Relaxed structures from a DFT study of a free-standing (-111) film of 6 cation layers cut from monoclinic (P21/c) ZrO2; with 2 H2O taken up on each face, doped with 1 La for Zr and 1 interstitial H per 44 Å² cell

They can include metastable forms, forms that only their symmetry keeps from distorting, and reference structures, such as a clean host or a free molecule. Many lattices were held, and may come from another functional. Learned potentials proposed many of the starting structures, and made any amorphous part.

A film (9 H, 1 La, 52 O and 23 Zr atoms), relaxed in r2SCAN+rVV10:
85
Lattice="6.7597 0 0 3.2553 6.5656 0 0 0 35.4" pbc="T T F"
H 1.552 0.976 7.02
H 5.012 0.324 7.151
H 3.816 1.334 7.215
O 4.823 1.268 7.25
O 2.214 1.405 7.569
H 8.496 3.542 7.812
O 8.538 4.416 8.239
O 5.573 3.715 8.809
O 0.168 0.169 8.953
Zr 3.646 4.612 9.351
Zr 5.415 1.673 9.451
O 3.445 2.569 9.53
O 4.025 0.05 9.571
Zr 2.076 1.001 9.63
Zr 7.079 4.623 9.923
O 7.377 2.424 10.241
O 5.157 5.567 10.51
O 9.071 4.771 10.835
O 5.208 1.912 11.493
O 2.359 1.237 11.89
O 6.896 4.373 12.062
Zr 7.145 2.143 12.393
O 0.189 0.113 12.629
Zr 5.394 5.791 12.692
O 4.083 4.197 12.9
Zr 8.88 5.11 12.857
Zr 3.885 2.17 13.077
O 7.375 6.518 13.441
O 1.891 3.102 13.617
O 5.835 2.333 13.979
O 5.196 6.136 14.707
O 9.137 5.365 15.07
O 3.653 1.941 15.235
Zr 7.147 6.291 15.596
Zr 2.147 3.348 15.841
O 6.95 4.256 15.758
Zr 5.638 2.68 15.991
O 7.588 1.779 16.086
Zr 3.884 6.315 16.282
O 4.137 4.092 16.603
O 5.402 0.674 16.794
O 5.839 6.475 17.182
O 1.952 3.697 17.85
O 5.89 2.934 18.234
O 3.658 6.081 18.426
Zr 3.913 3.862 18.745
Zr 5.658 0.922 19.029
O 3.707 1.835 18.973
Zr 2.388 0.258 19.202
O 7.589 5.915 19.247
Zr 7.397 3.884 19.432
O 0.881 1.666 19.8
O 5.411 4.807 19.976
O 2.59 4.086 20.304
O 5.469 1.183 21.05
O 2.638 0.491 21.447
O 7.18 3.647 21.582
Zr 7.391 1.426 21.974
Zr 5.673 5.038 22.213
O 3.747 5.959 22.246
O 4.325 3.461 22.331
Zr 2.398 4.377 22.309
Zr 4.183 1.443 22.651
O 7.632 5.783 22.983
O 2.164 2.394 23.191
O 6.081 1.695 23.496
O 5.563 5.032 24.315
O 2.624 4.621 24.45
O 3.858 1.114 24.811
Zr 7.523 5.553 25.127
Zr 2.42 2.598 25.365
O 1.183 0.96 25.505
Zr 4.078 5.521 25.679
La 5.843 2.083 25.837
O 7.544 3.672 25.986
O 3.988 3.559 26.401
O 8.987 6.274 26.397
O 5.961 5.778 26.888
H 2.702 0.699 27.463
H 6.237 5.076 27.487
O 2.539 1.686 27.614
H 3.298 2.092 28.048
H 6.352 0.639 28.174
H 7.51 1.654 28.32
O 6.54 1.569 28.38

A film (9 H, 1 La, 52 O and 23 Zr atoms), relaxed in r2SCAN+rVV10:
85
Lattice="6.7597 0 0 3.2553 6.5656 0 0 0 36.1" pbc="T T F"
H 1.549 0.96 7.004
H 5.011 0.31 7.136
H 3.814 1.318 7.2
O 4.821 1.253 7.234
O 2.211 1.389 7.554
H 8.492 3.529 7.797
O 8.534 4.403 8.225
O 5.569 3.701 8.798
O 0.163 0.155 8.941
Zr 3.641 4.598 9.34
Zr 5.41 1.658 9.439
O 3.44 2.555 9.517
O 4.02 0.037 9.557
Zr 2.07 0.987 9.616
Zr 7.074 4.61 9.91
O 7.373 2.41 10.229
O 5.153 5.553 10.498
O 9.065 4.758 10.823
O 5.203 1.895 11.48
O 2.353 1.222 11.878
O 6.89 4.359 12.05
Zr 7.138 2.127 12.381
O 0.183 0.098 12.621
Zr 5.388 5.777 12.682
Zr 8.873 5.094 12.847
O 4.076 4.181 12.884
Zr 3.879 2.156 13.063
O 7.367 6.502 13.432
O 1.884 3.086 13.605
O 5.828 2.322 13.966
O 5.188 6.116 14.697
O 9.129 5.346 15.059
O 3.645 1.924 15.222
Zr 7.138 6.274 15.587
Zr 2.139 3.329 15.83
O 6.942 4.239 15.751
Zr 5.63 2.663 15.98
O 7.578 1.761 16.072
Zr 3.874 6.297 16.272
O 4.127 4.074 16.593
O 5.393 0.656 16.783
O 5.828 6.459 17.172
O 1.942 3.675 17.84
O 5.879 2.915 18.225
O 3.647 6.061 18.415
Zr 3.901 3.841 18.734
Zr 5.646 0.903 19.022
O 3.695 1.815 18.962
Zr 2.375 0.24 19.191
O 7.577 5.895 19.236
Zr 7.388 3.863 19.423
O 0.867 1.645 19.791
O 5.4 4.787 19.966
O 2.578 4.065 20.295
O 5.455 1.165 21.043
O 2.622 0.472 21.434
O 7.168 3.622 21.573
Zr 7.377 1.405 21.966
Zr 5.658 5.017 22.19
O 3.732 5.936 22.236
O 4.312 3.438 22.321
Zr 2.385 4.349 22.303
Zr 4.165 1.422 22.646
O 7.615 5.76 22.965
O 2.151 2.367 23.189
O 6.065 1.672 23.492
O 5.547 5.017 24.29
O 2.6 4.602 24.444
O 3.848 1.088 24.803
Zr 7.493 5.524 25.105
Zr 2.414 2.575 25.387
O 1.162 0.942 25.515
Zr 4.069 5.498 25.663
La 5.834 2.058 25.825
O 7.521 3.646 25.975
O 4.001 3.55 26.368
O 8.963 6.228 26.402
O 5.944 5.731 26.857
H 2.623 0.696 27.442
H 6.212 5.016 27.444
O 2.579 1.686 27.564
H 5.495 0.399 27.883
H 3.393 1.946 28.016
O 5.372 1.233 28.423
H 6.057 1.234 29.096

A film (9 H, 1 La, 52 O and 23 Zr atoms), relaxed in r2SCAN+rVV10:
85
Lattice="6.7597 0 0 3.2553 6.5656 0 0 0 35.2" pbc="T T F"
H 1.567 0.857 6.993
H 5.035 0.23 7.142
H 3.829 1.23 7.193
O 4.836 1.173 7.233
O 2.229 1.289 7.541
H 1.73 3.485 7.78
O 8.54 4.353 8.217
O 5.579 3.641 8.79
O 0.17 0.091 8.937
Zr 3.651 4.535 9.332
Zr 5.419 1.597 9.433
O 3.446 2.49 9.491
Zr 2.078 0.924 9.606
O 7.289 6.541 9.571
Zr 7.083 4.546 9.907
O 7.382 2.347 10.219
O 5.162 5.49 10.491
O 9.078 4.678 10.819
O 5.209 1.858 11.474
O 2.363 1.169 11.87
O 6.899 4.299 12.046
Zr 7.149 2.07 12.378
O 0.188 0.037 12.59
Zr 5.396 5.722 12.667
Zr 8.883 5.034 12.839
O 4.09 4.127 12.895
Zr 3.888 2.1 13.06
O 7.378 6.447 13.414
O 1.895 3.028 13.604
O 5.843 2.24 13.968
O 5.192 6.095 14.676
O 9.142 5.3 15.044
O 3.652 1.877 15.221
Zr 7.154 6.227 15.562
O 6.951 4.186 15.701
Zr 2.147 3.284 15.838
Zr 5.636 2.626 15.979
O 7.598 1.718 16.12
Zr 3.885 6.242 16.253
O 4.127 4.028 16.59
O 5.404 0.608 16.761
O 5.852 6.357 17.147
O 1.938 3.71 17.847
O 5.883 2.898 18.207
O 3.658 6.027 18.409
Zr 3.885 3.804 18.759
O 3.699 1.773 18.913
Zr 5.674 0.889 18.979
Zr 2.388 0.186 19.144
O 7.599 5.882 19.305
Zr 7.381 3.846 19.441
O 0.947 1.654 19.705
O 5.382 4.734 19.965
O 2.583 3.973 20.378
O 5.59 1.292 20.949
O 2.472 0.363 21.345
O 7.119 3.604 21.58
Zr 0.691 1.393 21.841
Zr 5.585 5.004 22.233
O 3.558 6.023 22.323
Zr 2.338 4.33 22.409
O 4.275 3.591 22.52
La 4.124 1.34 22.692
O 2.009 2.357 23.247
O 7.55 5.544 23.152
O 6.224 1.855 23.771
H 6.823 2.605 23.948
O 5.415 5.408 24.324
O 2.589 4.505 24.7
O 3.916 1.071 25.134
Zr 7.421 5.428 25.278
Zr 2.424 2.523 25.593
O 7.185 3.438 25.58
O 1.052 0.964 25.831
Zr 4.112 5.46 25.817
Zr 5.802 1.807 25.944
O 4.33 3.355 26.276
O 8.944 6.319 26.441
O 5.977 5.547 26.987
H 6.056 6.392 27.45
O 2.168 2.46 27.674
O 6.4 2.433 28.01
H 7.431 2.44 28.018
H 6.148 3.371 28.025
H 2.814 2.93 28.207

A film (9 H, 1 La, 52 O and 23 Zr atoms), relaxed in r2SCAN+rVV10:
85
Lattice="6.7597 0 0 3.2553 6.5656 0 0 0 35.2" pbc="T T F"
H 1.534 0.939 6.99
H 4.998 0.289 7.125
O 4.808 1.233 7.224
H 3.802 1.299 7.187
O 2.197 1.368 7.54
H 8.479 3.511 7.783
O 8.522 4.384 8.212
O 5.558 3.681 8.785
O 0.15 0.135 8.928
Zr 3.63 4.577 9.326
Zr 5.398 1.639 9.428
O 3.428 2.535 9.499
O 4.01 0.016 9.55
Zr 2.057 0.968 9.601
Zr 7.064 4.588 9.899
O 7.361 2.389 10.216
O 5.142 5.533 10.484
O 9.055 4.731 10.81
O 5.19 1.888 11.469
O 2.342 1.206 11.865
O 6.879 4.338 12.039
Zr 7.127 2.108 12.373
O 0.17 0.076 12.594
Zr 5.377 5.759 12.66
Zr 8.863 5.072 12.832
O 4.069 4.164 12.878
Zr 3.867 2.139 13.054
O 7.358 6.485 13.41
O 1.874 3.066 13.598
O 5.82 2.286 13.962
O 5.173 6.121 14.672
O 9.121 5.333 15.04
O 3.631 1.912 15.215
Zr 7.134 6.26 15.556
O 6.93 4.222 15.706
Zr 2.124 3.319 15.834
Zr 5.613 2.66 15.974
O 7.575 1.751 16.105
Zr 3.865 6.276 16.248
O 4.105 4.061 16.588
O 5.382 0.642 16.756
O 5.83 6.402 17.141
O 1.919 3.729 17.845
O 5.863 2.927 18.205
O 3.637 6.057 18.404
Zr 3.863 3.834 18.756
O 3.681 1.804 18.925
Zr 5.653 0.918 18.975
Zr 2.368 0.215 19.141
O 7.576 5.91 19.287
Zr 7.359 3.876 19.439
O 0.927 1.683 19.705
O 5.363 4.764 19.961
O 2.56 4.015 20.374
O 5.574 1.296 20.951
O 2.455 0.386 21.344
O 7.099 3.628 21.577
Zr 7.434 1.415 21.839
Zr 5.567 5.028 22.235
O 3.547 6.048 22.338
Zr 2.322 4.355 22.406
O 4.256 3.612 22.501
La 4.107 1.364 22.692
O 1.991 2.384 23.245
O 7.535 5.567 23.154
O 6.203 1.894 23.769
H 6.814 2.634 23.943
O 5.402 5.414 24.328
O 2.574 4.524 24.702
O 3.902 1.093 25.13
Zr 7.406 5.448 25.28
Zr 2.409 2.544 25.594
O 7.175 3.46 25.597
O 1.033 0.984 25.811
Zr 4.095 5.482 25.818
Zr 5.787 1.83 25.941
O 4.314 3.376 26.283
O 8.929 6.341 26.442
O 5.959 5.581 26.986
H 6.034 6.431 27.443
O 2.163 2.436 27.676
O 6.391 2.43 28.014
H 7.423 2.428 28.02
H 6.146 3.369 28.041
H 2.806 2.908 28.21

A film (9 H, 1 La, 52 O and 23 Zr atoms), relaxed in r2SCAN+rVV10:
85
Lattice="6.7597 0 0 3.2553 6.5656 0 0 0 35.2" pbc="T T F"
H 1.703 0.484 7.008
H 5.181 0.018 7.227
H 3.92 0.956 7.21
O 4.934 0.955 7.259
O 2.363 0.93 7.544
H 1.751 3.521 7.752
O 8.595 4.354 8.237
O 5.648 3.585 8.799
O 3.488 6.563 8.983
Zr 5.49 1.521 9.411
O 3.497 2.396 9.389
Zr 3.719 4.452 9.365
Zr 2.149 0.833 9.623
O 7.384 6.47 9.692
Zr 7.147 4.471 9.943
O 7.453 2.275 10.193
O 5.23 5.399 10.535
O 2.41 4.514 10.873
O 5.256 1.879 11.43
O 2.424 1.12 11.888
O 6.963 4.244 12.08
Zr 7.202 2.022 12.372
O 3.512 6.525 12.502
Zr 5.45 5.666 12.708
Zr 8.941 5.015 12.877
Zr 3.974 2.038 13.033
O 4.174 4.084 13.045
O 7.397 6.403 13.434
O 1.96 2.993 13.629
O 5.909 2.033 13.9
O 5.21 6.072 14.778
O 9.27 5.403 15.03
O 3.609 1.808 15.208
O 7.161 4.254 15.502
Zr 7.187 6.262 15.604
Zr 2.185 3.254 15.755
La 5.636 2.744 16.097
O 1.04 1.708 16.42
Zr 3.915 6.246 16.359
O 3.842 4.09 16.851
O 5.379 0.425 17.009
O 5.863 6.129 17.324
H 8.362 4.91 17.835
O 8.419 3.946 17.969
O 5.736 2.921 18.571
O 3.607 6.054 18.651
O 3.531 1.809 18.932
Zr 3.805 3.861 18.967
Zr 5.567 0.881 19.173
Zr 2.303 0.23 19.288
O 7.498 5.9 19.56
Zr 7.194 3.841 19.739
O 7.544 1.667 19.957
O 5.287 4.79 20.199
O 2.462 3.938 20.512
O 5.334 1.321 21.2
O 2.522 0.507 21.577
O 7.042 3.644 21.833
Zr 7.296 1.416 22.119
O 3.571 5.962 22.282
Zr 5.539 5.084 22.379
Zr 2.279 4.366 22.535
O 4.232 3.501 22.631
Zr 4.038 1.459 22.797
O 7.531 5.804 23.145
O 2.058 2.354 23.319
O 5.976 1.641 23.713
O 5.344 5.463 24.384
O 2.513 4.62 24.7
O 3.799 1.194 24.975
Zr 7.35 5.565 25.285
Zr 2.343 2.615 25.58
O 7.135 3.565 25.579
O 0.973 1.055 25.732
Zr 5.761 1.944 25.75
Zr 4.016 5.574 25.875
O 4.252 3.454 26.244
O 8.852 6.462 26.408
O 5.897 5.736 26.986
H 2.706 0.027 27.439
O 2.174 2.323 27.651
O 6.331 2.407 27.941
H 7.34 2.366 27.988
H 6.117 3.349 28.016
H 2.837 2.761 28.192

A film (9 H, 1 La, 52 O and 23 Zr atoms), relaxed in r2SCAN+rVV10:
85
Lattice="6.7597 0 0 3.2553 6.5656 0 0 0 35.2" pbc="T T F"
H 1.683 0.607 7.004
H 5.149 0.085 7.18
H 3.906 1.048 7.203
O 4.92 1.025 7.243
O 2.34 1.055 7.543
H 1.779 3.481 7.778
O 8.606 4.332 8.238
O 5.651 3.594 8.798
O 0.242 0.011 8.967
Zr 5.495 1.533 9.409
O 3.509 2.412 9.425
Zr 3.723 4.466 9.361
Zr 2.155 0.847 9.621
O 7.381 6.476 9.646
Zr 7.153 4.481 9.936
O 7.458 2.285 10.197
O 5.236 5.414 10.532
O 2.409 4.548 10.868
O 5.266 1.858 11.432
O 2.431 1.124 11.887
O 6.967 4.249 12.075
Zr 7.209 2.026 12.371
O 3.522 6.532 12.517
Zr 5.456 5.67 12.707
Zr 8.947 5.019 12.876
Zr 3.982 2.041 13.033
O 4.178 4.085 13.027
O 7.404 6.404 13.437
O 1.966 2.999 13.629
O 5.914 2.048 13.899
O 5.218 6.062 14.781
O 9.277 5.402 15.032
O 3.616 1.808 15.206
O 7.169 4.254 15.513
Zr 7.193 6.26 15.606
Zr 2.192 3.253 15.756
La 5.642 2.741 16.101
O 1.046 1.704 16.416
Zr 3.921 6.243 16.362
O 3.847 4.087 16.854
O 5.384 0.423 17.011
O 5.868 6.13 17.327
H 8.366 4.901 17.837
O 8.426 3.938 17.974
O 5.742 2.916 18.575
O 3.613 6.05 18.653
O 3.536 1.805 18.939
Zr 3.809 3.856 18.971
Zr 5.573 0.876 19.177
Zr 2.308 0.224 19.292
O 7.503 5.895 19.561
Zr 7.199 3.836 19.743
O 7.55 1.662 19.962
O 5.292 4.785 20.202
O 2.467 3.936 20.515
O 5.34 1.311 21.204
O 2.526 0.5 21.582
O 7.048 3.638 21.837
Zr 7.3 1.41 22.123
O 3.576 5.957 22.293
Zr 5.544 5.078 22.383
Zr 2.285 4.36 22.54
O 4.236 3.494 22.63
Zr 4.043 1.452 22.802
O 7.537 5.797 23.151
O 2.063 2.348 23.324
O 5.98 1.642 23.716
O 5.352 5.444 24.39
O 2.518 4.609 24.705
O 3.805 1.185 24.977
Zr 7.355 5.555 25.291
Zr 2.348 2.604 25.585
O 7.144 3.557 25.599
O 0.976 1.043 25.724
Zr 5.766 1.935 25.755
Zr 4.022 5.564 25.88
O 4.256 3.443 26.254
O 8.858 6.454 26.412
O 5.901 5.736 26.989
H 2.702 0.034 27.432
O 2.19 2.274 27.653
O 6.344 2.378 27.95
H 7.351 2.327 27.994
H 6.139 3.32 28.034
H 2.854 2.709 28.196

A film (9 H, 1 La, 52 O and 23 Zr atoms), relaxed in r2SCAN+rVV10:
85
Lattice="6.7597 0 0 3.2553 6.5656 0 0 0 35.2" pbc="T T F"
H 1.745 0.401 7
H 3.976 0.906 7.229
O 4.984 0.928 7.304
H 8.504 6.56 7.299
O 2.406 0.825 7.552
H 8.513 3.547 7.795
O 8.603 4.371 8.292
O 5.659 3.58 8.852
O 3.498 6.555 9.038
O 3.503 2.383 9.401
Zr 3.725 4.448 9.434
Zr 5.491 1.523 9.467
Zr 2.172 0.798 9.619
O 7.401 6.467 9.734
Zr 7.152 4.478 9.994
O 7.484 2.272 10.2
O 5.248 5.394 10.577
O 2.422 4.493 10.942
O 5.286 1.901 11.489
O 2.436 1.114 11.872
O 6.965 4.212 12.134
Zr 7.302 2.03 12.303
O 3.527 6.525 12.552
Zr 5.455 5.649 12.803
Zr 8.929 4.987 12.971
Zr 3.903 2.019 13.08
O 4.233 4.04 13.132
O 7.42 6.432 13.433
O 1.976 2.956 13.603
O 5.989 1.86 13.98
H 6.119 0.905 14.123
O 5.229 6.114 14.796
O 9.299 5.491 15.032
O 3.65 1.86 15.231
O 7.205 4.277 15.405
Zr 7.176 6.295 15.723
Zr 2.183 3.303 15.943
La 5.662 2.835 16.206
O 1.036 1.706 16.345
Zr 3.899 6.277 16.446
O 3.887 4.152 16.843
O 5.41 0.526 16.989
O 5.89 6.137 17.331
O 8.489 3.78 17.982
O 5.733 2.942 18.574
O 3.628 6.099 18.629
O 3.562 1.798 18.935
Zr 3.755 3.871 18.972
Zr 5.567 0.905 19.215
Zr 2.301 0.254 19.369
Zr 7.281 3.891 19.634
O 7.515 5.939 19.595
O 7.543 1.671 19.975
O 5.288 4.822 20.176
O 2.485 3.955 20.527
O 5.327 1.362 21.216
O 2.528 0.539 21.575
O 7.061 3.678 21.801
Zr 7.29 1.465 22.126
O 3.57 5.996 22.26
Zr 5.549 5.09 22.35
Zr 2.272 4.408 22.543
O 4.229 3.533 22.639
Zr 4.033 1.494 22.814
O 7.529 5.837 23.148
O 2.056 2.385 23.325
O 5.97 1.681 23.72
O 5.342 5.486 24.37
O 2.506 4.647 24.698
O 3.794 1.223 24.982
Zr 7.343 5.593 25.285
Zr 2.337 2.645 25.586
O 7.133 3.595 25.595
O 0.97 1.084 25.728
Zr 5.757 1.972 25.759
Zr 4.018 5.602 25.862
O 4.246 3.484 26.249
O 8.85 6.49 26.404
O 5.892 5.77 26.979
H 2.692 0.065 27.427
O 2.175 2.33 27.656
O 6.331 2.423 27.95
H 7.34 2.376 27.995
H 6.121 3.364 28.032
H 2.836 2.768 28.2
